1. V₂Mg₂O₇ (C2/c, no. 15): DFT (r2SCAN) mean Bader effective charge QB of Mg 1.77 e, mean Bader effective charge QB of V 2.31 e, mean Bader effective charge QB of O -1.17 e
2. Ra₄NaB₃N₆ (Im3̄m, no. 229): DFT (r2SCAN) energy offset between the first and second valence bands 0.00 eV
3. NiCdF₆ (R3̄, no. 148): hybrid DFT (HSE06) calculated smallest direct gap 3.97 eV, calculated SOC-corrected band gap 3.97 eV
4. RhBaF₅ (C2/c, no. 15): r²SCAN shifted to the HSE06 gap b-axis refractive index at 589 nm 1.57, refractive index along a* (λ = 589 nm) 1.59, refractive index nc at 589 nm 1.73
5. Pt₂ScLaSi₂ (P3̄m1, no. 164): DFT (r2SCAN) orbital-resolved DOS at EF for La 5d (eV⁻¹ per La atom) 0.55, orbital-resolved DOS at EF for La 4f (eV⁻¹ per La atom) 0.069, orbital-resolved DOS at EF for Sc 3d (eV⁻¹ per Sc atom) 0.31, orbital-resolved DOS at EF for Pt 5d (eV⁻¹ per Pt atom) 0.19, orbital-resolved DOS at EF for Si 3p (eV⁻¹ per Si atom) 0.28
6. RhLa₃Ge₂ (Pnma, no. 62): DFT (r2SCAN) per-atom electron population of the occupied Ge(4s) states 1.4, occupied Ge 4s band center relative to the Fermi level -8.07 eV, per-atom electron population of the occupied Ge(4p) states 3.0, occupied Ge 4p band center relative to the Fermi level -1.83 eV
7. C16H12Cl2O3 (Cc): r²SCAN+rVV10 per-atom electron population of the occupied C(2p) states 2.7, carbon 2p band centre (filled states only, valence band top at zero) -4.90 eV, per-atom electron population of the occupied H(1s) states 0.7, hydrogen 1s band centre (filled states only, valence band top at zero) -5.66 eV, per-atom electron population of the occupied O(2p) states 4.6, oxygen 2p band centre (filled states only, valence band top at zero) -3.47 eV
8. Co2Ge (Pnma): DFT (r2SCAN) per-atom electron population of the occupied Co(3d) states 8.0, occupied Co 3d band center relative to the Fermi level -1.94 eV, per-atom electron population of the occupied Ge(4s) states 1.4, occupied Ge 4s band center relative to the Fermi level -9.95 eV, per-atom electron population of the occupied Ge(4p) states 3.1, occupied Ge 4p band center relative to the Fermi level -4.67 eV